Calculated properties

* Fe₂OSe (space group P4/mmm): rVV10 (remark: not the ground state) Poisson's ratio (Hill average) 0.257
* ScTaGa₂As₂ (space group F222), biaxially strained by +1.5% in the (100) plane: GGA-PBEsol volume 17 Å³/atom